DFT (LDA) run on ordered MgSn0.5Si0.5N2 (I-4), (100) in-plane biaxial strain of +3%, no out-of-plane cell relaxation (remark: doubtful) finished: reciprocal of the direction-averaged inverse hole effective mass = 1.073 mₑ
revPBE run on C1 K1 O2 (Pbam), [010]–[001] shear strain: +1.5% (remark: doubtful) finished: reciprocal of the direction-averaged inverse hole effective mass = 3.219 mₑ
PBE+D3 run on Ge1 Li2 S4 Sr1 (I-42m), (001) in-plane biaxial strain of +1.6%, no out-of-plane cell relaxation finished: reciprocal of the direction-averaged inverse hole effective mass = 0.804 mₑ, energy relative to the unstrained structure = 3.743 meV atom⁻¹, average of the two in-plane principal stresses (tension taken as positive) = 1.712 GPa
DFT-PBE run on Ag1 Al5 S8 (F-43m) finished: reciprocal of the direction-averaged inverse hole effective mass = 1.062 mₑ
DFT-PBEsol run on AsTaO4 (Cmmm), at 1.5 GPa finished: reciprocal of the direction-averaged inverse hole effective mass = 1.869 mₑ
PBE+D3(BJ) run on H1 Na1 O4 Si1 Zn1 (P2_12_12_1), biaxially strained by +0.75% in the (100) plane (remark: doubtful) finished: reciprocal of the direction-averaged inverse hole effective mass = 2.123 mₑ
DFT-PBEsol run on ordered CaZr0.5Ti0.5O3 (Pmm2) finished: reciprocal of the direction-averaged inverse hole effective mass = 1.625 mₑ
revTPSS run on Ge1 Hf1 O8 Si2 (P3m1) finished: reciprocal of the direction-averaged inverse hole effective mass = 1.988 mₑ
DFT-PBE run on HfTiZr2S8 (C222), +1.5% biaxial strain in the (100) plane (remark: doubtful: the gap is so narrow that the bands may be inverted) finished: reciprocal of the direction-averaged inverse hole effective mass = 1.076 mₑ
DFT-PBEsol run on Cd1 Mg2 O6 Zn3 (P3m1), biaxially strained by +1.2% in the (11-20) plane finished: reciprocal of the direction-averaged inverse hole effective mass = 1.131 mₑ, energy relative to the unstrained structure = 2.674 meV atom⁻¹, average of the two in-plane principal stresses (tension taken as positive) = 3.511 GPa
BLYP run on WO3 (P1) finished: reciprocal of the direction-averaged inverse hole effective mass = 2.482 mₑ
DFT-PBE run on MgCdGe2O6 (Pmn21) finished: reciprocal of the direction-averaged inverse hole effective mass = 1.792 mₑ
GFN1-xTB (tight binding) run on ordered Ge0.125Si0.875 (R3m), -1.5% uniaxial strain parallel to [0001] (remark: doubtful: the gap is so narrow that the bands may be inverted) finished: reciprocal of the direction-averaged inverse hole effective mass = 0.300 mₑ
DFT (r2SCAN) run on Ag2Se (Pn-3m) finished: reciprocal of the direction-averaged inverse hole effective mass = 0.793 mₑ, elastic stiffness coefficient c11 = 41.37 GPa, elastic stiffness coefficient c12 = 42.03 GPa, elastic stiffness coefficient c44 = -1.48 GPa [lab value: Ag2Se (P212121): hole mass = 0.54 m_e]
DFT-PBEsol run on O3 Sr1 Zr1 (I4/mcm), lattice parameters set to BaZrO3 values finished: reciprocal of the direction-averaged inverse hole effective mass = 2.062 mₑ
PBE+D3(BJ) run on Cd2HgZn3S6 (P3m1) finished: reciprocal of the direction-averaged inverse hole effective mass = 0.440 mₑ